{"formula": "Ni(111) on LaOCl(001) (matlockite structure)", "xc": "r2SCAN+rVV10 with HSE06 band edges", "electron Schottky barrier [eV]": 1.77}
{"formula": "single-layer WSe₂ channel with an a-B₀.₈Ba₀.₂O₁.₄ dielectric", "xc": "DFT (r2SCAN)", "remark": "a learned potential made the glass; this method failed its lab check", "dielectric film density [g cm⁻³]": 2.740, "ε_inf (insulator)": 2.285}
{"formula": "MoIr/AlN(10-10) interface", "xc": "r2SCAN with HSE06 band edges", "remark": "this method failed its lab check", "electron Schottky barrier [eV]": 2.87, "hole Schottky barrier [eV]": 2.74}
{"formula": "tetragonal YSi₂(103)/monoclinic Te₂O₅(100)", "xc": "r2SCAN+rVV10", "remark": "this method failed a lab check: work of separation", "work of separation [J m-2]": 3.00}
{"formula": "GaAs/Al0.25Ga0.75As on GaAs(110)", "observed": "the interface of GaAs with Al0.25Ga0.75As: conduction band offset 0.2 eV (in size, approximate composition), valence band offset 0.1 eV (in size, approximate composition)", "xc": "HSE06 + SOC", "CBM of Al₀.₂₅Ga₀.₇₅As relative to GaAs [eV]": 0.177, "VBM of GaAs relative to Al₀.₂₅Ga₀.₇₅As [eV]": 0.143, "theoretical energy gap of GaAs [eV]": 1.304, "theoretical energy gap of Al₀.₂₅Ga₀.₇₅As [eV]": 1.624}
{"formula": "tetragonal Mo₂N(001)/cubic Sc₂O₃(100)", "xc": "r2SCAN+rVV10", "minimum distance across the interface d_min [Å]": 1.96, "dipole potential step across the interface [eV]": 1.46}
{"formula": "orthorhombic ScAlN₂(010) [wurtzite (10-10)]/cubic PbSe(100) interface", "xc": "r2SCAN+rVV10 with HSE06 band edges", "VBM of ScAlN₂ relative to PbSe [eV]": -1.26}
{"formula": "AgZn on SiGe(001)", "xc": "DFT (r2SCAN)", "areal energy density of the interface [J m-2]": 0.85}